Calculated properties

half-Heusler DyPdBi
functional: BEEF-vdW
near-Fermi-level density of states (DOS, window half-width ≈ 0.4 eV): 1.738 states/eV per atom
spin polarization near the Fermi level: -82.21 %
largest atomic spin magnetic moment: 4.588 μ_B

Hf3InN in Cmcm
functional: DFT-PBEsol
near-Fermi-level density of states (DOS, window half-width ≈ 0.4 eV): 0.501 states/eV per atom

Ni₁₀Ag₂ZnSb₃ in Pmm2, close pair
functional: r²SCAN+rVV10
near-Fermi-level density of states (DOS, window half-width ≈ 0.4 eV): 0.743 states/eV per atom
defect pairing energy (negative when pairing is favourable): -0.791 eV

Ta2Mo3 in R-3m, neutral Ta-on-Mo antisite (next to 4 Mo and 4 Ta), 35-atom cell
functional: DFT-HSE06
near-Fermi-level density of states (DOS, window half-width ≈ 0.4 eV): 0.419 states/eV per atom

Nb₂MoAl₉ in C2/m, Zn atom occupying an Al lattice site (site 5 of 5), 1 in 27
functional: DFT-r2SCAN
near-Fermi-level density of states (DOS, window half-width ≈ 0.4 eV): 0.157 states/eV per atom
spin polarization near the Fermi level: 25.09 %
net spin magnetisation per cell: 1.189 μ_B
largest atomic spin magnetic moment: 0.543 μ_B

Ti₂Co₃NiAl₁₀ in Amm2
functional: HSE12s
near-Fermi-level density of states (DOS, window half-width ≈ 0.4 eV): 0.273 states/eV per atom
mixing enthalpy with respect to I4/mmm TiNi₂Al₅ and I4/mmm TiCo₂Al₅: 12.79 meV per atom

orthorhombic Pd₂Sn
functional: DFT (LDA)
near-Fermi-level density of states (DOS, window half-width ≈ 0.4 eV): 0.357 states/eV per atom

MnFe₂Co₉ in P4/mmm
functional: r²SCAN+rVV10
near-Fermi-level density of states (DOS, window half-width ≈ 0.4 eV): 0.713 states/eV per atom
spin polarization near the Fermi level: -62.58 %
largest atomic spin magnetic moment: 3.623 μ_B

Ge₂Si₅C₅ in P3m1
functional: r²SCAN+SOC
near-Fermi-level density of states (DOS, window half-width ≈ 0.4 eV): 0.099 states/eV per atom

TaCo2Al in Fm-3m, Sr substituting for Ta, 1 in 8
functional: PBEsol+SOC
near-Fermi-level density of states (DOS, window half-width ≈ 0.4 eV): 0.606 states/eV per atom
net spin magnetisation per cell: 12 μ_B
largest atomic spin magnetic moment: 0.866 μ_B
highest atom-resolved orbital moment mL in absolute value: 0.047 μ_B

RuCoNi₂Si₈ in Fmmm, Zn atom occupying a Ni lattice site, 1 in 4
functional: DFT-r2SCAN
near-Fermi-level density of states (DOS, window half-width ≈ 0.4 eV): 0.224 states/eV per atom

ordered Sc₂AgZn₀.₇₅Cd₀.₂₅ in Fmm2
functional: DFT-PBEsol
near-Fermi-level density of states (DOS, window half-width ≈ 0.4 eV): 0.955 states/eV per atom
mixing enthalpy with respect to Pmma Sc₂AgZn and Pmma Sc₂AgCd: 6.136 meV per atom